First-principles data

crystal	symmetry	system	method	electron affinity [eV]
Ga2In3PSb4	Imm2	(010) surface, 8.8 Å thick	LDA	4.45